tetragonal xenon difluoride in I4/mmm, under uniaxial strain of -1.5% in the [001] direction
functional: LDA
orientationally averaged effective hole mass (harmonic average): 1.131 m_e
strain-induced change in total energy: 0.901 meV/atom
stress along the uniaxial loading direction (positive for tension): -0.939 GPa

monoclinic PbMgAsO$_4$F in C2/c, constrained to the CaMgAsO$_4$F lattice
functional: B3LYP
computed lowest direct bandgap: 5.272 eV

orthorhombic In$_2$GaAlN$_4$ in Imm2, (001) plane strained biaxially by -1%
functional: LDA
computed lowest direct bandgap: 0.614 eV

trigonal SrCd$_2$N$_2$ in P$\bar{3}$m1
functional: vdW-DF3-opt2
remark: without LO-TO splitting
highest Γ-point phonon frequency: 349 cm^-1